cubic AlAs, nearest-neighbor Be_Al–Si_Al pair, most stable configuration of each charge state by HSE06 (remark: not checked against measurements) => lowest principal value of the elastic dipole (positive if it expands the crystal) (charge 0) -7.7 eV, middle principal value of the elastic dipole (positive if it expands the crystal) (charge 0) -7.7 eV, highest principal value of the elastic dipole (positive if it expands the crystal) (charge 0) -7.5 eV
bare W(110), surface W atom (bonded to 10 W, and to O and C of the adsorbate; 0.1 Å above the adsorbate-free surface's top heavy atom; one of 2 alike) beside intact adsorbed tricarbonyl(1,3-cyclohexadiene)ruthenium, coverage 0.88 per nm² by RPBE ΔSCF on r2SCAN+rVV10 geometries (remark: its lab check passed, but had no case like this; partly dissociated, with a bond stretched by over 18%) => core-level W 4f7/2 binding energy (from the Fermi level, calibrated to one measured line) 31.57 eV, core-level W 4f7/2 binding-energy shift (relative to the substrate's own line) 0.18 eV